Computed values

PBE gives CuNi<sub>2</sub>O<sub>3</sub> (space group P-3m1) (remark: doubtful) a formation energy from the elements of -0.55 eV atom⁻¹.